DFT results

IrCu2Al9 (P4/mmm), neutral iridium vacancy, 48-site supercell
functional: r2SCAN+SOC
average DOS within approximately ±0.4 eV of the Fermi level: 0.336 states/eV per atom

Ta5Mo4Fe (P4/mmm), neutral Mo vacancy (8-fold site), 40-atom cell
functional: SOGGA
average DOS within approximately ±0.4 eV of the Fermi level: 0.773 states/eV per atom
spin polarisation near the Fermi level: 6.39 %
net spin magnetization integrated over the cell: 2.517 Bohr magnetons
maximum site-projected spin moment: 1.067 Bohr magnetons

A15 Nb3Al, rhenium dopant on an aluminum site, site fraction 1/8
functional: r2SCAN+SOC
average DOS within approximately ±0.4 eV of the Fermi level: 1.064 states/eV per atom

Hf3Cu6Ga5 (C2/m), neutral Hf vacancy (12-fold site), 28-atom cell
functional: r2SCAN+SOC
average DOS within approximately ±0.4 eV of the Fermi level: 0.413 states/eV per atom